Task: estimate the r2SCAN on HSE06 geometries result for C on Si's site next to S on Si's site in diamond cubic Si (space group Fd-3m) (charge +1, spin 1/2, about C3v symmetry, nucleus: Si with 4 Si at 2.34 to 2.41 Å, 3.75 Å from the atom with the most spin, mean of 6 alike) (remark: sensitive to the k-mesh).
Answer: ∫(ρ↑ − ρ↓) dV over the atom's Voronoi cell 0.013 electrons